DFT results

Crystal  System  Functional  Remark  Result
amorphous In-Ga oxide (In:Ga = 3:1)  O atom (bonded to 3 In; to 4 In without the defect; 2.94 Å from the defect) at an O vacancy holding one H (charge +1; as H on metal; the missing O was bonded to 4 In; nearest metals In at 2.2 Å, In at 2.3 Å, In at 2.3 Å, In at 2.4 Å and In at 3.6 Å)  HSE06 on r2SCAN geometries  such values missed their lab check; a learned potential made the glass  ¹⁷O quadrupole coupling constant (C_Q) 4.95 MHz
amorphous indium gallium zinc oxide with an atomic ratio of In:Ga:Zn = 1:3:6  O atom (bonded to 1 Ga and 2 Zn at 1.81 to 1.98 Å), defect-free, quenched sample 6  HSE06 on r2SCAN geometries  such values missed their lab check; a learned potential made the glass  ¹⁷O quadrupole coupling constant (C_Q) 4.38 MHz
a-In-Zn-O (cation ratio In:Zn = 1:2)  O atom (bonded to 2 In and 2 Zn at 2.02 to 2.46 Å), defect-free, quenched sample 5  HSE06 on r2SCAN geometries  such values missed their lab check; a learned potential made the glass  ¹⁷O quadrupole coupling constant (C_Q) -2.46 MHz
amorphous In-Zn oxide (In:Zn = 1:1)  O atom (bonded to 2 In and 2 Zn; 3.12 Å from the defect) at an O vacancy (charge 0; the missing O was bonded to 2 In and 2 Zn; nearest metals In at 1.4 Å, Zn at 1.7 Å, In at 2.6 Å, Zn at 2.7 Å and Zn at 3.0 Å)  DFT (r2SCAN)  such values missed their lab check; a learned potential made the glass; it may ionize in a larger cell  ¹⁷O quadrupole coupling constant (C_Q) -1.94 MHz; asymmetry parameter η of the electric field gradient tensor 0.44
amorphous indium gallium zinc oxide with an atomic ratio of In:Ga:Zn = 2:1:3  O atom (bonded to 3 In and 2 Zn; to 3 In and 1 Zn without the defect; 2.75 Å from the defect) at an O vacancy (charge 0; the missing O was bonded to 2 In and 2 Zn; nearest metals Zn at 1.4 Å, In at 1.8 Å, Zn at 1.9 Å, In at 2.5 Å and In at 3.5 Å)  DFT (r2SCAN)  such values missed their lab check; a learned potential made the glass  ¹⁷O quadrupole coupling constant (C_Q) 2.19 MHz; asymmetry parameter η of the electric field gradient tensor 0.32
amorphous In-Ga-Zn oxide (In:Ga:Zn = 2:1:2)  O atom (bonded to 2 Ga and 1 Zn; 3.21 Å from the defect) at an O vacancy holding one H (charge -1; as H on metal; the missing O was bonded to 1 In, 1 Ga and 1 Zn; nearest metals Ga at 1.5 Å, Zn at 1.9 Å, In at 2.0 Å, Zn at 3.4 Å and Zn at 3.7 Å)  HSE06 on r2SCAN geometries  such values missed their lab check; a learned potential made the glass; it may ionize in a larger cell; metals trap two of the electrons, and in HSE06 such forms are almost never as stable as charge +1; the sign means little, as η is near 1  ¹⁷O quadrupole coupling constant (C_Q) -4.36 MHz
a-Ga-Zn-O (cation ratio Ga:Zn = 2:1)  O atom (bonded to 3 Ga at 1.82 to 2.00 Å), defect-free, quenched sample 8  DFT (r2SCAN)  such values missed their lab check; a learned potential made the glass; the sign means little, as η is near 1  ¹⁷O quadrupole coupling constant (C_Q) 4.73 MHz; asymmetry parameter η of the electric field gradient tensor 0.97
amorphous Ga2O3  O atom (bonded to 3 Ga; 3.54 Å from the defect) at interstitial H (charge +1; as a hydroxyl; nearest metals Ga at 2.3 Å, Ga at 2.4 Å, Ga at 2.4 Å, Ga at 2.5 Å and Ga at 2.9 Å)  DFT (r2SCAN)  such values missed their lab check; a learned potential made the glass  ¹⁷O quadrupole coupling constant (C_Q) 6.45 MHz; asymmetry parameter η of the electric field gradient tensor 0.14
amorphous indium gallium zinc oxide with an atomic ratio of In:Ga:Zn = 10:1:1  O atom (bonded to 4 In; 3.36 Å from the defect) at an O vacancy holding two H (charge +2; as one H on metal and a hydroxyl; the missing O was bonded to 2 Ga and 1 Zn; nearest metals Ga at 1.8 Å, Zn at 1.9 Å, Ga at 2.8 Å, Ga at 3.2 Å and In at 3.5 Å)  LAK on r2SCAN geometries  such values missed their lab check; a learned potential made the glass; the sign means little, as η is near 1  ¹⁷O quadrupole coupling constant (C_Q) 1.48 MHz
amorphous indium gallium zinc oxide with an atomic ratio of In:Ga:Zn = 4:1:1  O atom (bonded to 2 In and 1 Ga; 3.52 Å from the defect) at an O vacancy holding two H (charge 0; as two H on metals; the missing O was bonded to 3 In; nearest metals In at 2.1 Å, In at 2.2 Å, In at 2.2 Å, In at 3.0 Å and In at 3.4 Å)  LAK on r2SCAN geometries  such values missed their lab check; a learned potential made the glass  ¹⁷O quadrupole coupling constant (C_Q) 3.70 MHz
a-Ga-Zn-O (cation ratio Ga:Zn = 1:1)  O atom (bonded to 2 Ga and 1 Zn; 2.92 Å from the defect) at an O vacancy (charge 0; the missing O was bonded to 2 Ga and 2 Zn; nearest metals Ga at 1.2 Å, Ga at 1.6 Å, Zn at 2.4 Å, Zn at 2.4 Å and Zn at 3.4 Å)  DFT (r2SCAN)  such values missed their lab check; a learned potential made the glass  ¹⁷O quadrupole coupling constant (C_Q) 5.24 MHz; asymmetry parameter η of the electric field gradient tensor 0.72
a-In-Zn-O (cation ratio In:Zn = 5:1)  O atom (bonded to 4 In; 2.45 Å from the defect) at interstitial H (charge -1; as H on metal; nearest metals Zn at 1.7 Å, In at 1.9 Å, In at 2.3 Å, In at 3.1 Å and In at 3.4 Å)  LAK on r2SCAN geometries  such values missed their lab check; a learned potential made the glass; usually not the lowest form at this charge  ¹⁷O quadrupole coupling constant (C_Q) 2.44 MHz
amorphous indium gallium zinc oxide with an atomic ratio of In:Ga:Zn = 5:1:6  O atom (bonded to 1 In, 1 Ga and 2 Zn at 1.88 to 2.29 Å), defect-free, quenched sample 6  DFT (r2SCAN)  such values missed their lab check; a learned potential made the glass; the sign means little, as η is near 1  ¹⁷O quadrupole coupling constant (C_Q) -2.13 MHz; asymmetry parameter η of the electric field gradient tensor 0.90
a-In-Zn-O (cation ratio In:Zn = 1:3)  O atom (bonded to 1 In and 3 Zn; 2.95 Å from the defect) at an O vacancy (charge +2; the missing O was bonded to 2 In and 1 Zn; nearest metals In at 2.4 Å, In at 2.4 Å, Zn at 2.7 Å, Zn at 3.0 Å and Zn at 3.4 Å)  LAK on r2SCAN geometries  such values missed their lab check; a learned potential made the glass  ¹⁷O quadrupole coupling constant (C_Q) -3.49 MHz
amorphous InGaZnO4 of low density (4.75 g/cm³)  O atom (bonded to 1 In and 2 Zn; 3.38 Å from the defect) at an O vacancy (charge +2; the missing O was bonded to 1 In and 3 Zn; nearest metals Zn at 2.0 Å, Zn at 2.5 Å, In at 2.5 Å, Zn at 2.9 Å and Zn at 3.2 Å)  HSE06 on r2SCAN geometries  such values missed their lab check; a learned potential made the glass  ¹⁷O quadrupole coupling constant (C_Q) 5.50 MHz
a-In-Ga-O (cation ratio In:Ga = 1:2)  O atom (bonded to 1 In and 2 Ga at 1.86 to 2.06 Å), defect-free, quenched sample 4  DFT (r2SCAN)  such values missed their lab check; a learned potential made the glass  ¹⁷O quadrupole coupling constant (C_Q) 4.48 MHz; asymmetry parameter η of the electric field gradient tensor 0.30
amorphous indium gallium zinc oxide with an atomic ratio of In:Ga:Zn = 1:1:2  O atom (bonded to 2 In and 2 Zn at 2.06 to 2.33 Å), defect-free, quenched sample 7  DFT (r2SCAN)  such values missed their lab check; a learned potential made the glass  ¹⁷O quadrupole coupling constant (C_Q) -2.21 MHz; asymmetry parameter η of the electric field gradient tensor 0.71
a-Ga-Zn-O (cation ratio Ga:Zn = 1:5)  O atom (bonded to 4 Zn; 2.66 Å from the defect) at an O vacancy (charge +2; the missing O was bonded to 4 Zn; nearest metals Zn at 2.1 Å, Zn at 2.4 Å, Zn at 2.6 Å, Zn at 3.0 Å and Ga at 3.2 Å)  LAK on r2SCAN geometries  such values missed their lab check; a learned potential made the glass; includes a lasting rearrangement of the glass  ¹⁷O quadrupole coupling constant (C_Q) -1.23 MHz
amorphous indium gallium zinc oxide with an atomic ratio of In:Ga:Zn = 3:2:1  O atom (of a hydroxyl; neighbours Ga at 1.97 Å (which has 5 O), In at 2.22 Å (6 O), In at 2.36 Å (6 O); H at 1.007 Å; 1.01 Å from the defect) at interstitial H (charge -1; as a hydroxyl; nearest metals Ga at 2.4 Å, In at 2.7 Å, Ga at 2.8 Å, Ga at 3.0 Å and Ga at 3.0 Å)  DFT (r2SCAN)  such values missed their lab check; a learned potential made the glass; metals trap two of the electrons, and in HSE06 such forms are almost never as stable as charge +1; the sign means little, as η is near 1  ¹⁷O quadrupole coupling constant (C_Q) 4.34 MHz; asymmetry parameter η of the electric field gradient tensor 0.81
amorphous indium gallium zinc oxide with an atomic ratio of In:Ga:Zn = 1:3:2  O atom (bonded to 1 In and 2 Ga; 2.94 Å from the defect) at interstitial H (charge -1; as H on metal; nearest metals In at 1.8 Å, In at 2.3 Å, Ga at 2.4 Å, Ga at 2.7 Å and Ga at 3.1 Å)  LAK on r2SCAN geometries  such values missed their lab check; a learned potential made the glass; usually not the lowest form at this charge; includes a lasting rearrangement of the glass  ¹⁷O quadrupole coupling constant (C_Q) 5.09 MHz
a-In-Zn-O (cation ratio In:Zn = 2:1)  O atom (neighbours In at 2.11 Å (which has 6 O), In at 2.11 Å (4 O), In at 2.12 Å (5 O), In at 2.44 Å (6 O); 2.63 Å from the defect) at interstitial H (charge -1; as H on metal; nearest metals In at 1.8 Å, In at 1.9 Å, In at 3.0 Å, In at 3.4 Å and Zn at 3.7 Å)  LAK on r2SCAN geometries  such values missed their lab check; a learned potential made the glass; usually not the lowest form at this charge; includes a lasting rearrangement of the glass  ¹⁷O quadrupole coupling constant (C_Q) 2.96 MHz; asymmetry parameter η of the electric field gradient tensor 0.57
amorphous indium gallium zinc oxide with an atomic ratio of In:Ga:Zn = 3:1:1  O atom (bonded to 3 In at 2.06 to 2.08 Å), defect-free, quenched sample 5  DFT (r2SCAN)  such values missed their lab check; a learned potential made the glass  ¹⁷O quadrupole coupling constant (C_Q) 3.14 MHz; asymmetry parameter η of the electric field gradient tensor 0.57
amorphous indium gallium zinc oxide with an atomic ratio of In:Ga:Zn = 5:1:3  O atom (bonded to 1 In, 1 Ga and 1 Zn; 3.56 Å from the defect) at an O vacancy (charge +2; the missing O was bonded to 2 In and 1 Ga; nearest metals In at 1.4 Å, In at 2.5 Å, Zn at 2.9 Å, Ga at 3.0 Å and Zn at 3.3 Å)  DFT (r2SCAN)  such values missed their lab check; a learned potential made the glass; includes a lasting rearrangement of the glass  ¹⁷O quadrupole coupling constant (C_Q) 5.05 MHz; asymmetry parameter η of the electric field gradient tensor 0.23
amorphous indium gallium zinc oxide with an atomic ratio of In:Ga:Zn = 2:1:1  O atom (bonded to 3 In and 1 Zn; 2.92 Å from the defect) at an O vacancy holding one H (charge -1; as H on metal; the missing O was bonded to 1 In and 2 Ga; nearest metals Ga at 1.9 Å, Ga at 2.0 Å, In at 2.3 Å, In at 3.0 Å and Zn at 3.5 Å)  LAK on r2SCAN geometries  such values missed their lab check; a learned potential made the glass; it may ionize in a larger cell; metals trap two of the electrons, and in HSE06 such forms are almost never as stable as charge +1  ¹⁷O quadrupole coupling constant (C_Q) 1.27 MHz
a-Ga-Zn-O (cation ratio Ga:Zn = 5:1)  O atom (bonded to 2 Ga and 1 Zn at 1.84 to 1.92 Å), defect-free, quenched sample 7  HSE06 on r2SCAN geometries  such values missed their lab check; a learned potential made the glass  ¹⁷O quadrupole coupling constant (C_Q) 6.67 MHz
amorphous indium gallium zinc oxide with an atomic ratio of In:Ga:Zn = 1:4:1  O atom (bonded to 2 In, 1 Ga and 1 Zn; 3.89 Å from the defect) at an O vacancy holding one H (charge -1; as H on metal; the missing O was bonded to 3 Ga and 1 Zn; nearest metals Ga at 1.5 Å, Ga at 1.8 Å, Zn at 2.2 Å, Ga at 2.4 Å and Zn at 3.4 Å)  HSE06 on r2SCAN geometries  such values missed their lab check; a learned potential made the glass; it may ionize in a larger cell; metals trap two of the electrons, and in HSE06 such forms are almost never as stable as charge +1  ¹⁷O quadrupole coupling constant (C_Q) 3.78 MHz
a-Ga-Zn-O (cation ratio Ga:Zn = 1:2)  O atom (bonded to 1 Ga and 3 Zn; 3.35 Å from the defect) at interstitial H (charge -1; as a hydroxyl; nearest metals Zn at 2.3 Å, Zn at 2.4 Å, Zn at 2.6 Å, Zn at 2.7 Å and Ga at 3.0 Å)  HSE06 on r2SCAN geometries  such values missed their lab check; a learned potential made the glass; metals trap two of the electrons, and in HSE06 such forms are almost never as stable as charge +1; includes a lasting rearrangement of the glass; the sign means little, as η is near 1  ¹⁷O quadrupole coupling constant (C_Q) 3.15 MHz
a-In-Zn-O (cation ratio In:Zn = 1:5)  O atom (bonded to 2 In and 2 Zn at 1.97 to 2.22 Å), defect-free, quenched sample 3  HSE06 on r2SCAN geometries  such values missed their lab check; a learned potential made the glass  ¹⁷O quadrupole coupling constant (C_Q) 3.36 MHz
a-In-Ga-O (cation ratio In:Ga = 2:1)  O atom (neighbours Ga at 1.84 Å (which has 4 O), In at 2.18 Å (6 O), In at 2.26 Å (5 O); 2.58 Å from the defect) at interstitial H (charge -1; as H on metal; nearest metals Ga at 1.6 Å, In at 2.5 Å, In at 2.8 Å, In at 3.0 Å and Ga at 3.2 Å)  HSE06 on r2SCAN geometries  such values missed their lab check; a learned potential made the glass; usually not the lowest form at this charge  ¹⁷O quadrupole coupling constant (C_Q) 4.40 MHz; asymmetry parameter η of the electric field gradient tensor 0.30
amorphous In-Ga oxide (In:Ga = 1:1)  O atom (bonded to 1 In and 2 Ga at 1.88 to 2.26 Å) (the higher in coupling of 2 such), defect-free, quenched sample 5  HSE06 on r2SCAN geometries  such values missed their lab check; a learned potential made the glass  ¹⁷O quadrupole coupling constant (C_Q) 5.34 MHz
amorphous In2O3  O atom (bonded to 4 In; 3.07 Å from the defect) at interstitial H (charge -1; as H on metal; nearest metals In at 2.0 Å, In at 2.1 Å, In at 2.4 Å, In at 2.8 Å and In at 3.3 Å)  HSE06 on r2SCAN geometries  such values missed their lab check; a learned potential made the glass; usually not the lowest form at this charge  ¹⁷O quadrupole coupling constant (C_Q) -2.03 MHz
amorphous indium gallium zinc oxide with an atomic ratio of In:Ga:Zn = 1:1:4  O atom (bonded to 4 Zn; 3.26 Å from the defect) at an O vacancy with one H 2.9 Å away (charge -1; as H on metal; the missing O was bonded to 4 Zn; the metals nearest to the vacant site are Zn at 1.1 Å, Zn at 1.6 Å, Zn at 2.2 Å, Zn at 3.2 Å and Zn at 3.3 Å)  HSE06 on r2SCAN geometries  such values missed their lab check; a learned potential made the glass; metals trap two of the electrons, and in HSE06 such forms are almost never as stable as charge +1; includes a lasting rearrangement of the glass  ¹⁷O quadrupole coupling constant (C_Q) -2.19 MHz